Computed values

1. tetragonal ordered AlAs0.5Sb0.5 in P-4m2, #115: PET-OMat-S (machine-learned potential) (remark: without LO-TO splitting) highest Γ-point phonon frequency 349 cm-1
2. trigonal CrMoN2 in P-3m1, #164, uniaxial strain ∥ [1-100]: +1.5%: r2SCAN meta-GGA density of states within about 0.2 eV of the Fermi energy 0.637 states/eV per atom, mean Fermi velocity ⟨v_F⟩ 4.554 10⁵ m/s
3. Al2NP in R3m, +1.5% biaxial strain in the (0001) plane: DFT (PBE) strain energy per atom 4.758 meV atom⁻¹, mean in-plane stress σ_∥ (positive = tensile) 3.294 GPa
4. orthorhombic CsCoTiF7 in Cmcm, #63: PBE+U formation energy from the elements -3.18 eV atom⁻¹
5. cubic Nb6Co16Si7 in Fm-3m, #225: DFT (PBE) volume per atom 12.1 A^3/atom
6. cubic PbRuO3 in Pm-3m, #221: DFT (PBE) (remark: doubtful) total magnetic moment per atom 0.33 μB per atom
7. LaCuO3 in Pm-3m, started as P4/mmm: WC (remark: doubtful: it includes the strain energy of another functional's geometry) energy relative to the R-3c phase 18.30 meV atom⁻¹
8. trigonal ordered W0.25Mo0.75N in P-3m1, #164, (0001) biaxial strain, ε = -2%: TPSS density of states within about 0.2 eV of the Fermi energy 0.362 states/eV per atom